Simulation summary

When the point defect Mg(i) in 4H-silicon carbide (P63mc) (4H polytype, +2 charge state, free-carrier scattering neglected, directionally averaged) is calculated with PBEsol (partly with r2SCAN force constants) + T-matrix and Boltzmann transport (remark: the same calculation in r2SCAN missed its lab check on dopants that give free carriers; the defect's scattering is probably a little low; from a small supercell, whose images affect the defect strongly), the 300 K lattice thermal conductivity at a defect density of 1E17 cm-3 is 425 W/m·K, the κ_ph (T = 300 K, n_def = 1 × 10¹⁸ cm⁻³) is 420 W/m·K, the κ_ph (T = 300 K, n_def = 1 × 10¹⁹ cm⁻³) is 385 W/m·K, the κ_latt(300 K) at a defect concentration of 1×10²⁰ cm⁻³ is 264 W/m·K and the lattice part of the thermal conductivity at room temperature with 1 × 10²¹ defects per cm³ is 125 W/m·K.